Calculated properties

| Crystal | Space group | System | Functional | Remark | Result |
|---|---|---|---|---|---|
| In5P2Sb3 | Cm | Pb substituting for In (site 3 of 5), 1 in 15 | optPBE-vdW | doubtful: the moment doesn't fit the electron count, so bands are partly filled on this k-mesh | total spin moment per cell 0.553 μB; maximum atom-resolved spin moment 0.067 μB |
| Ni2ZrSnO6 | R3 | neutral Sn vacancy, 40-atom cell | PBEsol | not the ground state | total spin moment per cell 12 μB; maximum atom-resolved spin moment 1.477 μB |
| Ga2Te5 | I4/m | V substituting for Ga, 1 in 8 | r2SCAN | - | total spin moment per cell 2 μB; maximum atom-resolved spin moment 2.086 μB |
| AlPSSe3 | P1, triclinic | Br_{S}, 1 in 8 | r2SCAN+D4 | - | total spin moment per cell 1 μB; maximum atom-resolved spin moment 0.264 μB |
| ScAl2CNO | R-3m | Ti substituting for Sc (next to 6 C), 1 in 6 | PBEsol | doubtful | total spin moment per cell 0.353 μB; maximum atom-resolved spin moment 0.113 μB |
| Nb-Ir-Ni compound NbIrNi4 | F-43m, cubic | neutral V_{Ni}, 24-atom cell | rVV10 | doubtful | total spin moment per cell 2.18 μB |
| KCuTe | P63/mmc | Zn substituting for Cu, 1 in 8 | r2SCAN+rVV10 | doubtful: the moment doesn't fit the electron count, so bands are partly filled on this k-mesh | total spin moment per cell 0.778 μB; maximum atom-resolved spin moment 0.131 μB |
| rhombohedral dibismuth triselenide | R-3m, rhombohedral | C_{Se} (3-fold site), 8.33% C | r2SCAN+D3(BJ) | doubtful: the moment doesn't fit the electron count, so bands are partly filled on this k-mesh | total spin moment per cell 1.335 μB; maximum atom-resolved spin moment 0.762 μB |
| UWB4 | Cmmm | Sr substituting for U, 1 in 4 | HSE12 | doubtful | total spin moment per cell 5.662 μB |
| InAl5P6 (indium aluminum phosphide) | C222, orthorhombic | neutral V_{P} (next to 3 Al and 1 In), 24-atom cell | SOGGA11-X | doubtful | total spin moment per cell 0.250 μB; maximum atom-resolved spin moment 0.020 μB |
| Ag2CdS4Si | Pmn21, orthorhombic | Nb_{Ag}, 1 in 8 | r2SCAN+D3(BJ)-ATM | - | total spin moment per cell 3.926 μB; maximum atom-resolved spin moment 1.995 μB |
| Al6GaN3P4 | R3m, rhombohedral | neutral V_{Al} (site 1 of 6), 42-atom cell | SCAN | doubtful | total spin moment per cell 0.375 μB; maximum atom-resolved spin moment 0.058 μB |
| Ti3VO8 (titanium vanadium oxide) | P2/m, monoclinic | Cl_{O} (site 4 of 4), 1 in 32 | LDA+U | - | total spin moment per cell 5 μB; maximum atom-resolved spin moment 1.814 μB |
| gadolinium stannate | Fd-3m, cubic | vanadium replacing tin, 1 in 8 | PBEsol | - | total spin moment per cell 57 μB; maximum atom-resolved spin moment 6.857 μB |
| Cs3PoSe | P-6, hexagonal | As_{Po} (site 2 of 2), 1 in 6 | PBEsol | - | total spin moment per cell 1 μB; maximum atom-resolved spin moment 0.738 μB |
| Ba3W2O9 (barium tungsten oxide) | R-3c, rhombohedral | Ga_{W}, 1 in 4 | AM05 | - | total spin moment per cell 3 μB; maximum atom-resolved spin moment 0.602 μB |
| Cs2TlTiCl6 (cesium thallium titanium chloride) | R-3, rhombohedral | Te_{Cl}, 1 in 18 | r2SCAN | - | total spin moment per cell 2 μB; maximum atom-resolved spin moment 0.872 μB |
| Ba2O6PrSb | R-3, rhombohedral | neutral V_{Pr}, 40-atom cell | PBEsol | - | total spin moment per cell 3 μB; maximum atom-resolved spin moment 1.075 μB |
| CaO4Cl2 | - | neutral Ca vacancy in a sheet, 28-atom cell | PBEsol | - | total spin moment per cell 2 μB; maximum atom-resolved spin moment 0.074 μB |
| ordered GeS0.5Se1.5 | Cm, monoclinic | As_{Se} (site 3 of 3), 8.33% As | LDA | - | total spin moment per cell 1 μB; maximum atom-resolved spin moment 0.270 μB |
| Sn2TiO4 (tin titanium oxide) | P42/mbc, tetragonal | Hf_{Sn}, 1 in 8 | RS-DDH | - | total spin moment per cell 2 μB; maximum atom-resolved spin moment 0.476 μB |
| wolframite indium orthotantalate | P2/c, monoclinic | H_{O} (next to 1 In and 2 Ta), 3.12% H | EV93 | - | total spin moment per cell 0.995 μB; maximum atom-resolved spin moment 0.286 μB |
| HNaSeZn | R-3m, rhombohedral | Cu_{Zn}, 1 in 8 | PBEsol+SOC | - | total spin moment per cell 0.923 μB; maximum atom-resolved spin moment 0.272 μB; maximum on-site orbital magnetic moment (absolute value) 0.011 μB |
| In3GaAs4 | P3m1 | Sn substituting for Ga, 1 in 4 | r2SCAN+rVV10 | doubtful | total spin moment per cell 0.444 μB; maximum atom-resolved spin moment 0.068 μB |